Calculated properties

CuInTe2 [I-42d], Te on In's site, in the growth that favours it most by r²SCAN+rVV10 with HSE06 band edges => E_form (EF at midgap) 1.27 eV
Pt2Sn3 [P63/mmc], (10-11) surface, ending in 2 Sn over Pt by r2SCAN => workfunction 4.57 eV
(001)-oriented strontium oxyorthosilicate surface [P4/ncc, No. 130], terminated by a half-occupied layer of Sr, with O beneath, from the bulk band edges by r2SCAN => EA -2.50 eV
CaPd2Ge2 [I4/mmm], (101) surface, ending in Ca over Pd and, on the other side, ending in Pd over Ge by r2SCAN => mean surface energy γ 1.08 J/m2, mean direction-averaged surface stress (tensile positive) 0.5 N/m
YSi3N5 [P212121], interstitial Si by DD-RSH-CAM => (4+/2+) transition level above the valence band 2.41 eV, (4+/2+) transition level below the conduction band 3.48 eV, (2+/+) double donor level above the valence band 2.86 eV, (2+/+) double donor level below the conduction band 3.04 eV, (+/0) donor level above the valence band 3.63 eV, (+/0) donor level below the conduction band 2.27 eV
Ag2Ga2Te3S [C2, No. 5] by r²SCAN+rVV10 => energy above the convex hull 20 meV per atom, atomisation energy per atom 3.24 eV atom⁻¹, crystallographic density Dx 5.79 g cm⁻³, formation enthalpy with spin-orbit coupling -0.355 eV atom⁻¹
(01-120)-oriented ordered Hg0.2Cd0.8S surface [R3m, No. 160], HgCd4S5-terminated, with HgCd4S5 beneath, from the bulk band edges by HSE06 => EA 4.86 eV
hafnium(IV) oxide [Pca2_1, No. 29], aluminum substitutional on hafnium (Al_{Hf}) by r²SCAN with HSE06 band edges (remark: further charges may be stable) => ZPL of the conduction-band-to-defect transition (initial charge state 0) 5.04 eV, Franck–Condon shift for electron capture at charge 0 1.31 eV, mean phonon energy ħω for electron capture at q = 0 54 meV, lower bound on the Huang–Rhys factor S for electron capture in charge state 0 24.4, classical barrier height Eb for radiationless electron capture at defect charge 0 2.66 eV, emission peak energy for radiative electron capture in charge state 0 3.73 eV